Calculated properties

ZnSe, Cl migration by the vacancy mechanism, zinc-blende, on Se's site, paired with a vacancy of Se, charge +3 by HSE (remark: The guest and the vacancy have formal charges of one sign, so they may repel, and be kept together only by the definition; this method missed its lab check) -> migration barrier (in all three dimensions) 1.43 eV